DFT results

[r2SCAN] gold segregated at the Mo(001)∥TiN(001) coincidence interface, Mo replaced by a solute atom 1.2 Å from the interface, coverage one solute per 0.79 nm², 8 and 9 surface cells matched, relative rotation 45°, TiN strained -0.7% and -0.7% (remark: not checked against measurements; an idealized interface, with no sites tried inside the TiN): energy change on moving the solute from a substitutional site in bulk Mo to the segregation site = -1.12 eV